{"formula": "α-quartz SiO2(0001) with 9.7 geminal silanols per nm²", "case": "etch step (*O)2Si(OH)2 + HF(g) + NH3(g) → (*O)SiF(OH)2 + *OH + NH3(g) (HF breaking the Si-O back bond, with NH3 as the proton's relay), 1.44 nm² cell", "xc": "ωB97M-V//r²SCAN+rVV10 with a CCSD(T) cluster correction", "remark": "r2SCAN+rVV10 missed its lab check on barriers; a lower path may exist", "activation barrier relative to the adsorbed state [eV]": 1.50}
{"formula": "unpassivated Ge(100) p(2×2) surface with buckled dimers", "case": "reaction WF5* → WF4* + F* (further dissociation; following WF6 → WF5* + F*; the grafted W is bonded to one Ge of the surface), periodic surface cell, 1.28 nm²", "xc": "RPBE//r²SCAN+rVV10", "remark": "not checked against measurements", "activation barrier [eV]": 0.66, "reverse activation energy [eV]": 0.60}